Simulation summary

compound  space group  theory  remark  result  experimental value
delafossite CuGaO2  R-3m  r2SCAN  -  crystal density 6.302 g/cc; avg. NN distance r_NN 1.884 Å; lattice parameter along the a axis 2.966 Å; c lattice constant 17.15 Å; mean distance d_avg of the 6 nearest atoms from the Ga site 1.987 Å  density 6.034 g/cm³ (X-ray), a = 2.98, c = 17.1 Å (delafossite)
MgPdAgIn  F-43m, No. 216  HSE06  without LO-TO splitting  highest Γ-point phonon frequency 223 1/cm  -